Computed values

[RPBE ΔSCF on r2SCAN+rVV10 geometries] adsorbate-free cubic-phase TaN(100) with structural distortion, surface Ta atom (bonded to 5 N, and to Cl of the adsorbate; 0.6 Å below the adsorbate-free surface's top heavy atom) beside reacted Cl2 (split into 2 × Cl (on Ta)), adsorbate coverage of 0.65 per nm² (remark: its lab check passed, but had no case like this; the thin slab distorts; the surface is metastable, as it has a lower form; the slab is probably too thin, so it may be 0.4 eV off; its calibration, in a metal, may not carry over; other products may be lower): Ta 4f7/2 core-level binding energy relative to EF (calibrated against one experimental peak) = 23.65 eV